Simulation summary

BiSb5Te9 (Cm), sheet, 2 layers by HSEsol -> computed direct gap E_g,dir 0.742 eV
WMo2 (001) surface (Fmmm, #69), d_slab = 6.6 Å by PBEsol -> density of electronic states g(E) within roughly 0.2 eV on either side of the Fermi level 0.939 states/eV per atom
Pd by LDA (VWN) -> Fermi velocity averaged over the Fermi surface 2.979 10⁵ m/s
Zr2N (100) surface (P42/mnm, #136), d_slab = 5.4 Å by r²SCAN -> workfunction 3.51 eV
ordered Al0.5Ga0.5P (Pmmn, #59) by LDA -> cell volume per atom 16.0 A^3/atom
GeSiCSn (11-20) surface (R3m, #160), d_slab = 5.6 Å by BLYP -> workfunction 4.50 eV
CuAuSn (001) surface (I4/mmm, #139), d_slab = 6.4 Å by r²SCAN -> workfunction 4.49 eV
YP (001) surface (Fm-3m, #225), d_slab = 14.0 Å by LDA -> workfunction 4.34 eV
TaPO5 (100) surface (P4/nmm, #129), d_slab = 6.5 Å by PBEsol -> nearest-neighbor distance averaged over all atoms 1.641 Å, film thickness (nucleus to nucleus) 6.184 Å, minimum interatomic distance 1.467 Å
K3As (P63/mmc, #194), germanium-on-arsenic substitution (GeAs), 1 of 6 replaced by LDA (remark: doubtful: the moment doesn't fit the electron count, so bands are partly filled on this k-mesh) -> total spin magnetic moment of the cell 1.25 Bohr magnetons, largest local magnetic moment (spin contribution) 0.795 Bohr magnetons
BeZnSe2 (P3m1, #156), neutral zinc vacancy (VZn), 36-site supercell, all Δμ = 0 relative to the elemental phases by PET-OMat-S (machine-learned potential) -> E_f 2.71 eV
Mg2Sn, (111)-cut slab, ca. 12 Å thick, outermost magnesium exchanged for mercury by PBE -> nearest-neighbor distance averaged over all atoms 2.876 Å, geometric thickness (center to center of the outermost atoms) 8.953 Å, separation between a replacement atom and the closest atom in the rest of the thin film 2.804 Å
ilmenite NiTiO3 (R-3), (10-11) surface, 8.4 Å film by PBE -> surface energy 1.07 J m⁻²
WSSe (P-6m2, #187), bismuth-on-selenium substitution (BiSe) (site 2 of 2), 1 of 16 replaced by PBE+D3(BJ) (remark: doubtful: the moment doesn't fit the electron count, so bands are partly filled on this k-mesh) -> total spin magnetic moment of the cell 0.750 Bohr magnetons, largest local magnetic moment (spin contribution) 0.085 Bohr magnetons
CoAgAl (11-20) surface (P3m1, #156), d_slab = 7.0 Å by PBE -> density of electronic states g(E) within roughly 0.2 eV on either side of the Fermi level 0.754 states/eV per atom, spin polarization near the Fermi level -33.66 %, largest local magnetic moment (spin contribution) 1.547 Bohr magnetons
NaAsF6 (Fm-3m), (001) surface, 12.1 Å film by PBEsol+D3 -> IP 9.50 eV
ordered Mg0.5Zn0.5Br2 (P2/m, #10), 2D form, layer count 1 by PBE+D4 -> directionally averaged hole effective mass (harmonic mean) 0.813 m₀
Sc6InN7 (Immm, #71), neutral antisite indium on the scandium sublattice (InSc) (site 3 of 3), calculated in a cell of 28 atoms by PBE -> mean outward NN displacement Δr around the defect 0.059 Å, max. displacement of host atoms 0.082 Å
PbCl2 (Fm-3m) by HSE06 -> computed direct gap E_g,dir 5.149 eV [experimental value: PbCl2 (orthorhombic, Pnma): band gap = 4.86 eV (5 K, from n=1 and n=2 excitons, assumed hydrogenic, exciton series)]
ordered Zr0.5Ti0.5N (10-10) surface (R-3m, #166), d_slab = 3.6 Å by PET-MAD-S 1.6 (machine-learned potential) -> surface energy 2.86 J m⁻²
Y4CdAs4S (R3m), (11-20) surface, 6.8 Å film by PBE -> CBM depth below vacuum 3.38 eV
RhCuAl2 (P4/mmm, #123) by PET-OMat-S (machine-learned potential) -> Hill-averaged shear modulus G_H 54.13 GPa, Hill Young's modulus E_H 144.6 GPa, C11 177.8 GPa, C12 128.1 GPa, C13 133.2 GPa, C33 176.5 GPa
CdHgZnTe3 (Imm2), (010) surface, 9.0 Å film by r²SCAN -> CBM depth below vacuum 3.86 eV
CdCl2-type CoCl2 (R-3m, #166), 2D form, N = 4 layers by HSE06 -> CBM depth below vacuum 4.07 eV
Li2PdO2 (Immm), (010) surface, 5.7 Å film by AM05 -> computed band-gap energy 0.86 eV
ordered Mg0.6Zn0.4O (110) surface (I4/mmm, #139), d_slab = 4.2 Å by r2SCAN+D3(BJ)-ATM -> surface energy 1.14 J m⁻²
ordered Si0.5Ge0.5 (100) surface (Ama2, #40), hydrogen-terminated film, 5.9 Å thick by GLLB-SC -> computed direct gap E_g,dir 2.212 eV
TiPtSi2 (100) surface (Pmn21, #31), d_slab = 7.1 Å by LDA (remark: doubtful: it includes the strain energy of another functional's geometry) -> surface energy 1.67 J m⁻²
Ni3Al4 (C2/m), (001) surface, 4.5 Å film by LDA (remark: doubtful: it includes the strain energy of another functional's geometry) -> surface energy 1.90 J m⁻²
chalcopyrite ZnGeP2, neutral antisite zinc on the germanium sublattice (ZnGe), calculated in a cell of 32 atoms by r²SCAN -> mean outward NN displacement Δr around the defect 0.016 Å, max. displacement of host atoms 0.062 Å
KAgSiO3 (C2/c), (001) surface, 10.0 Å film by PBE (remark: doubtful: it includes the strain energy of another functional's geometry) -> surface energy -0.05 J m⁻²
orthorhombic BaCl2 (010) surface (Pnma, #62), d_slab = 4.7 Å by PBEsol -> computed band-gap energy 5.67 eV